crystal & symmetry & case & theory & result & experimental value \\
\hline
Ti2Nb2CN3 & Pmmm & +2% biaxial strain in the (100) plane & PBEsol & a 3.018 Å; lattice parameter b 4.397 Å; c-axis length 6.257 Å; D$_{calc}$ 6.713 g/cm^3; ⟨d$_{NN}$⟩ 2.162 Å; shortest Nb–X distance (X in the first shell) 2.136 Å & - \\
ordered Ga$_{0.25}$Al$_{0.75}$As & Amm2, #38 & -3% strain applied along the [100] axis & PBEsol & a 3.893 Å; lattice parameter b 8.029 Å; c-axis length 11.49 Å; D$_{calc}$ 4.165 g/cm^3; ⟨d$_{NN}$⟩ 2.434 Å; shortest Ga–X distance (X in the first shell) 2.435 Å & - \\
high-temperature clinoenstatite (magnesium metasilicate) & C2/c, #15 & -2% strain applied along the [001] axis & PBE & a 10.20 Å; lattice parameter b 8.927 Å; c-axis length 5.278 Å; D$_{calc}$ 2.997 g/cm^3; ⟨d$_{NN}$⟩ 1.716 Å; shortest Si–X distance (X in the first shell) 1.614 Å & unstrained MgSiO3 (enstatite, Pbca): density 3.19 g/cm³ (initial density before shock) \\
Ni$_{2}$RuPdGe$_{2}$Si$_{2}$ & Pm, #6 & 5 GPa & PBE & a 6.170 Å; lattice parameter b 3.121 Å; c-axis length 11.26 Å; D$_{calc}$ 8.061 g/cm^3; ⟨d$_{NN}$⟩ 2.362 Å; shortest Ni–X distance (X in the first shell) 2.297 Å & - \\
CdPb$_{4}$S$_{4}$Se & Cm, #8 & - & PBEsol & a 13.70 Å; lattice parameter b 4.143 Å; c-axis length 10.12 Å; D$_{calc}$ 7.633 g/cm^3; ⟨d$_{NN}$⟩ 2.834 Å; lattice parameter β (conventional cell) 119.6 deg & - \\
CuNi$_{2}$Ru$_{2}$ & C2/m, #12 & -0.8% equibiaxial strain in (100) & PBEsol & a 8.565 Å; lattice parameter b 2.561 Å; c-axis length 6.197 Å; D$_{calc}$ 10.79 g/cm^3; ⟨d$_{NN}$⟩ 2.484 Å; shortest Ni–X distance (X in the first shell) 2.452 Å & - \\
Fe$_{2}$ReSi$_{7}$ & Cmcm, #63 & - & PBE & a 3.065 Å; lattice parameter b 8.555 Å; c-axis length 20.41 Å & - \\
Ni$_{2}$CoSi$_{6}$ & Immm, #71 & -0.8% equibiaxial strain in (001) & LDA & a 3.729 Å; lattice parameter b 5.279 Å; c-axis length 11.33 Å; D$_{calc}$ 5.135 g/cm^3; ⟨d$_{NN}$⟩ 2.283 Å; shortest Ni–X distance (X in the first shell) 2.293 Å & - \\
Sn$_{2}$Cu$_{3}$Co$_{3}$ & Pmm2, #25 & -2.4% strain applied along the [100] axis & PBEsol & a 4.138 Å; lattice parameter b 5.349 Å; c-axis length 4.643 Å; D$_{calc}$ 9.775 g/cm^3; ⟨d$_{NN}$⟩ 2.532 Å; shortest Cu–X distance (X in the first shell) 2.471 Å & - \\
InNi$_{2}$Sb & Pmn2$_{1}$, #31 & - & PBE & a 3.799 Å; lattice parameter b 6.032 Å; c-axis length 5.989 Å; D$_{calc}$ 8.565 g/cm^3; ⟨d$_{NN}$⟩ 2.564 Å; shortest Sb–X distance (X in the first shell) 2.496 Å & - \\
HfSTe & P3m1 & - & PBE+D3(BJ) & a 3.734 Å; c-axis length 6.241 Å; D$_{calc}$ 7.451 g/cm^3; ⟨d$_{NN}$⟩ 2.647 Å & - \\
rhombohedral lanthanum ferrite & - & nonmagnetic calculation & PBE & a 5.491 Å; c-axis length 13.07 Å; D$_{calc}$ 7.088 g/cm^3; ⟨d$_{NN}$⟩ 2.043 Å & LaFeO3 (orthorhombic perovskite, Pbnm, Pnma): density 6.705 g/cm³ (powder, XRD Rietveld refinement) \\